HISS + transition-state theory with r2SCAN prefactors run on H_i in a-In-Ga-Zn-O (In:Ga:Zn = 1:3:6), 154-atom sample no. 8 (remark: a learned potential made the glass; the activation energy is too high, to judge by measurements) finished: log10 of the defect's diffusivity in cm²/s (charge +1, at 100 °C) = -18.3, log10 of the defect's diffusivity in cm²/s (charge +1, at 200 °C) = -14.6, log10 of the defect's diffusivity in cm²/s (charge +1, at 300 °C) = -12.2, log10 of the defect's diffusivity in cm²/s (charge +1, at 400 °C) = -10.6